Computed values

transition-state theory on rev-vdW-DF2//r2SCAN+rVV10 run on clean Ru(0001) surface, pentakis(dimethylamido)tantalum adsorbed on a full inhibitor layer of acetic acid (bound by AcOH → C2H3O2* + ½ H2; 7.6 per nm²), less one molecule per cell,, 1.57 nm² periodic slab, gas held at 10 Pa (remark: not checked against measurements; with estimated vibrations) finished: lg θeq for molecular adsorption at 250 °C, with no reactions considered = -11.7